First-principles data

tetragonal YScSe2 (P4/mmm), neutral antisite Sc on the Se sublattice (next to 4 Sc and 2 Y), relative to the pure elements, supercell of 32 atoms / LDA (remark: doubtful: it includes the strain energy of another functional's geometry) / E_f 4.98 eV